{"compound": "BaZnO2(010) slab", "space_group": "Pna21, orthorhombic", "system": "d_slab = 11.0 Å", "method": "r²SCAN", "mean nearest-neighbour (NN) spacing [angstrom]": 2.064, "separation of the film's two opposite outermost atomic planes [angstrom]": 9.596, "shortest interatomic distance [angstrom]": 1.877}
{"compound": "RuPdGa2", "space_group": "Fm-3m", "system": "(110) surface, 10.7 Å film", "method": "r²SCAN", "mean nearest-neighbour (NN) spacing [angstrom]": 2.558, "separation of the film's two opposite outermost atomic planes [angstrom]": 8.871, "shortest interatomic distance [angstrom]": 2.496}
{"compound": "Y3Au2Ag3(10-10) slab", "space_group": "P-62m, hexagonal", "system": "d_slab = 6.4 Å", "method": "r²SCAN", "mean nearest-neighbour (NN) spacing [angstrom]": 2.918, "separation of the film's two opposite outermost atomic planes [angstrom]": 4.655, "shortest interatomic distance [angstrom]": 2.892}
{"compound": "ordered Zr0.5Ti0.5As(11-20) slab", "space_group": "R3m, rhombohedral", "system": "d_slab = 5.5 Å", "method": "r²SCAN", "mean nearest-neighbour (NN) spacing [angstrom]": 2.542, "separation of the film's two opposite outermost atomic planes [angstrom]": 4.241, "shortest interatomic distance [angstrom]": 2.457}
{"compound": "VIr3", "space_group": "P63/mmc", "system": "(0001) surface, 8.6 Å film", "method": "r²SCAN", "mean nearest-neighbour (NN) spacing [angstrom]": 2.572, "separation of the film's two opposite outermost atomic planes [angstrom]": 6.395, "shortest interatomic distance [angstrom]": 2.562}
{"compound": "MoPtPdNi(110) slab", "space_group": "P4mm, tetragonal", "system": "d_slab = 3.8 Å", "method": "r²SCAN", "mean nearest-neighbour (NN) spacing [angstrom]": 2.472, "separation of the film's two opposite outermost atomic planes [angstrom]": 2.001, "shortest interatomic distance [angstrom]": 2.396}
{"compound": "V8Ru(101) slab", "space_group": "I4/mmm, tetragonal", "system": "d_slab = 5.6 Å", "method": "r²SCAN", "mean nearest-neighbour (NN) spacing [angstrom]": 2.415, "separation of the film's two opposite outermost atomic planes [angstrom]": 4.391, "shortest interatomic distance [angstrom]": 2.392}
{"compound": "BaCaSi(010) slab", "space_group": "Pnma, orthorhombic", "system": "d_slab = 12.5 Å", "method": "r²SCAN", "mean nearest-neighbour (NN) spacing [angstrom]": 3.090, "separation of the film's two opposite outermost atomic planes [angstrom]": 10.73, "shortest interatomic distance [angstrom]": 2.907}